DFT results

triclinic C₁₄H₁₀ClN₃S (P1̄); r2SCAN+rVV10; mean Bader atomic volume of carbon: 10.5 Å^3; mean Bader atomic volume of hydrogen: 6.4 Å^3; mean Bader atomic volume of nitrogen: 13.6 Å^3; mean Bader atomic volume of sulfur: 31.2 Å^3; mean Bader atomic volume of chlorine: 30.8 Å^3